Simulation summary

Within PBEsol on HSE06 geometries, the N-vacancy pair (N_O–Vac_O) in ordered Hf₀.₅Zr₀.₅O₂ in Pc, No. 7 (polar orthorhombic phase, Hf and Zr in alternate (001) planes, charge 0, spin 1/2, on the O site with 1 Hf and 2 Zr at a mean 2.11 Å and the O site with 2 Hf and 2 Zr at a mean 2.19 Å, about C1 symmetry, nucleus: Zr with 6 O at 2.10 to 2.22 Å, with the most spin) (remark: the isotropic part is numerically unsure by about 3 MHz; the isotropic part lacks core polarization) is found to have a ⁹¹Zr isotropic hyperfine coupling constant of -139 MHz.

Within HSE06, interstitial C in m-ZrO₂ (charge +1, spin 1/2, about C1 symmetry, nucleus: Zr with 7 O at 2.07 to 2.37 Å and 1 C at 2.34 Å, 2.34 Å from the atom with the most spin) (remark: this charge is never the stable one; the isotropic part is numerically unsure by about 3 MHz; the isotropic part lacks core polarization) is found to have a ⁹¹Zr isotropic hyperfine coupling constant of 9.89 MHz.